Calculated properties

[DFT (r2SCAN)] amorphous InGaZnO4 quenched at 270 K/ps, Zn atom (bonded to 4 O; 3.61 Å from the defect) at interstitial H (charge +1; as a hydroxyl; nearest metals Zn at 2.4 Å, Zn at 2.5 Å, Ga at 2.6 Å, In at 2.8 Å and Zn at 2.8 Å) (remark: not checked against measurements; a learned potential made the glass; includes a lasting rearrangement of the glass; without the cell's charged background, about 0.2 eV higher per unit of positive charge; with the core hole its sign may differ): ΔE_B(Zn 1s, initial state) with respect to the pristine-film Zn average = -0.01 eV, ΔE_B(Zn 1s, initial state) with respect to the same site in the defect-free cell = 0.01 eV
[rev-vdW-DF2] IrF2 on Ir(211) (remark: this method missed its lab check; some starts fell apart, so it may be short-lived): formation energy, ΔE_form, using solid Ir, HF gas and H2 gas as references = 0.20 eV
[r2SCAN molecular dynamics] bare W(100) surface, one impact of a neutral 8 eV He atom, incident along the normal, on a line that passes 0.19 Å from W 1.5 Å below the top and 0.21 Å from W 4.7 Å below the top, slab at 0 K, depths below the host's highest atom, negative above it (remark: one trajectory, not a mean): kinetic energy of the impinging particle at a simulation time of 0.7 fs = 7.89 eV, kinetic energy of the impinging particle at a simulation time of 4 fs = 7.64 eV, kinetic energy of the impinging particle at a simulation time of 7.4 fs = 7.02 eV, kinetic energy of the impinging particle at a simulation time of 11.1 fs = 5.78 eV, kinetic energy of the impinging particle at a simulation time of 15.3 fs = 4.02 eV, kinetic energy of the impinging particle at a simulation time of 20.1 fs = 0.55 eV
[scalar-relativistic Hartree-Fock] single gas-phase pair of neutral Ti and Zr atoms, lowest state found, referenced to the free atoms (remark: not checked against measurements): V(r = 1.2 Å) = 51.60 eV, V(r = 1.3 Å) = 33.80 eV, V(r = 1.4 Å) = 22.26 eV, V(r = 1.5 Å) = 14.78 eV, V(r = 1.6 Å) = 9.938 eV, V(r = 1.8 Å) = 5.215 eV